Calculated properties

ZrCu5Al7 (C2), Al(Cu)^0 defect (next to 6 Al and 4 Cu), 26-atom cell, from the pure elements / MACE-MPA-0 (machine-learned potential) / formation enthalpy: 0.51 eV